Ag6Zn3In in P21/m, No. 11 | DFT-r2SCAN | theoretical band-gap energy: 0.0 eV
PbBi2Te2Se2 in R-3m, No. 166 | DFT-HSE06 | theoretical band-gap energy: 0.7 eV
Rb2Pt2RhS4 in Fmmm, No. 69 | r2SCAN+rVV10 | theoretical band-gap energy: 0.0 eV
Na5CeO4 in C2/m, No. 12 | r2SCAN+U | theoretical band-gap energy: 0.0 eV